compound & symmetry & system & theory & remark & result & observed \\
\hline
ordered CdSe0.2Te0.8 & Cm, No. 8 & - & DFT-PBE & - & lattice parameter a 8.002 Å; b 4.629 Å; length of lattice vector c 19.03 Å; density ρ 5.478 g/cc; average nearest-neighbor distance ⟨dNN⟩ 2.808 Å; average distance from Se to its 4 nearest neighbors 2.750 Å & - \\
Cd2HgSeTe2 & P3m1, No. 156 & arsenic dopant on a selenium site, 1 in 4 & revPBE & doubtful: it includes the strain energy of another functional's geometry & ΔE_sub 1.7 eV & - \\
InGaPSb & P3m1 & (11-20) surface, 6.3 Å film & DFT-PBE & - & calculated minimum direct energy gap 1.080 eV & - \\
ordered GeS0.5Te0.5 & Cm, No. 8 & (010) slab, 16.1 Å film & DFT-HSE06 & - & calculated energy band gap 1.3 eV & - \\
lithium gold sulfide (Li3AuS2) & Ibam, No. 72 & (010) slab, 11.2 Å film & PET-OMAD-S (machine-learned potential) & - & surface energy 0.6 J/m² & - \\
Hf2CoNi3Si4 & Cm & - & DFT-r2SCAN & - & electronic density of states near the Fermi level (within about 0.4 eV) 0.588 states/eV per atom & - \\
Al3Sb2As & P3m1, No. 156 & - & MACE-MPA-0 (machine-learned potential) & - & atomic volume 28 Å3/atom & - \\
aluminum arsenide & - & - & PET-OMAD-S (machine-learned potential) & - & formation enthalpy -0.4 eV atom⁻¹ & formation enthalpy = -29 kcal/mol, or -0.629 eV/atom \\
zirconium scandium nitride (Zr2ScN3) & Immm, No. 71 & - & WC & doubtful: it includes the strain energy of another functional's geometry & formation enthalpy -2.0 eV atom⁻¹ & - \\
GeSi4C4Sn & Cm & B substituting for C (site 1 of 4), 1 in 12 & DFT-PBE & - & electronic density of states near the Fermi level (within about 0.4 eV) 0.099 states/eV per atom & - \\
Nb4C3N & Pm-3m & - & DFT-PBE & doubtful & energy of mixing ΔE_mix (reference states: NbC and NbN, both in space group Fm-3m) -17.15 meV per atom & - \\
sodium iodide & Fm-3m, No. 225 & - & DFT-PBEsol & - & lattice parameter a 6.405 Å & a = 6.47 Å (fcc, 298 K) \\
lithium lanthanum silicide (Li5LaSi4) & P4/m, No. 83 & - & MACE-MPA-0 (machine-learned potential) & - & atomic volume 17 Å3/atom & - \\
titanium diantimonide & I4/mcm, No. 140 & (101) slab, 6.6 Å film & MACE-MPA-0 (machine-learned potential) & - & surface energy 0.8 J/m² & - \\
ordered Cd0.5Hg0.5S0.5Se0.5 & P3m1, No. 156 & - & MACE-MPA-0+D3(BJ) (machine-learned potential) & - & lowest optical phonon frequency at Γ (imaginary shown as negative) 26.04 cm-1 & - \\
Ga3Al4P2As5 & Cm, No. 8 & - & DFT-PBEsol & - & static εr 13 & - \\